DFT results

With r²SCAN, we obtain for Cd₂PI in I-42d a formation enthalpy of -0.40 eV/atom.

With r2SCAN+rVV10, we obtain for MgIr2 in Cmcm a formation enthalpy of -0.10 eV/atom.

Calculations on Ba₂LaRh in P4/nmm with r2SCAN+rVV10 yield a formation enthalpy of -0.33 eV/atom.

Calculations on Sc₃Co₄P₄ in Immm with r²SCAN yield a formation enthalpy of -1.07 eV/atom.

Calculations on Mg2Ga2S5 in P-3m1 with r2SCAN+rVV10 yield a formation enthalpy of -1.22 eV/atom.

Calculations on In₇GaSb₈ in F-43m with r2SCAN+rVV10 yield a formation enthalpy of -0.20 eV/atom.

Calculations on Mg₂Mn₆CN in P4/mmm with r²SCAN yield a formation enthalpy of -0.18 eV/atom.

With r²SCAN, we obtain for Y₂O₂(O₂) in C2/m a formation enthalpy of -3.23 eV/atom.

Calculations on AgHg₂InS₄ in I-42m with r²SCAN yield a formation enthalpy of -0.39 eV/atom.

With r²SCAN, we obtain for In3Ga5O12 in Ia-3d a formation enthalpy of -1.96 eV/atom.

Calculations on LaScZn₄ in P6/mmm with r²SCAN yield a formation enthalpy of -0.42 eV/atom.

With B3LYP, we obtain for MgZnO₂ in P3m1 a formation enthalpy of -2.33 eV/atom.

With r²SCAN, we obtain for Sc₄Ag₃Ga in P4/mmm a formation enthalpy of -0.37 eV/atom.

With r²SCAN, we obtain for Hf₂Ni₂P₃ in C2/m a formation enthalpy of -1.06 eV/atom.

With r²SCAN, we obtain for Er₂Ni₂Cd in P4/mbm a formation enthalpy of -0.45 eV/atom.

Calculations on Sr₂FeAlO₆ in P4/mmm with r²SCAN yield a formation enthalpy of -2.62 eV/atom.

Calculations on DyNi4Si in Cmmm with r²SCAN yield a formation enthalpy of -0.61 eV/atom.

Calculations on MgMnF₆ in R-3 with r2SCAN+rVV10 yield a formation enthalpy of -3.16 eV/atom.

Calculations on K₂MnV₄O₁₂ in P2₁/c with r2SCAN+U yield a formation enthalpy of -2.40 eV/atom.

Calculations on Ag2Ga2TeS3 in C2 with r²SCAN yield a formation enthalpy of -0.54 eV/atom.

As measured, YN (Fm-3m) has a formation enthalpy of -71 kcal/mol (298 K). Calculations on rock-salt YN in Fm-3m with r²SCAN yield a formation enthalpy of -1.96 eV/atom.

With r²SCAN, we obtain for PbNbO₃ in Imma a formation enthalpy of -2.17 eV/atom.

With r²SCAN, we obtain for AlTi₂V₂N₃ in P6₃/mmc a formation enthalpy of -1.43 eV/atom.

Calculations on MgV₄O₁₀ in Amm2 with HSE yield a formation enthalpy of -2.53 eV/atom.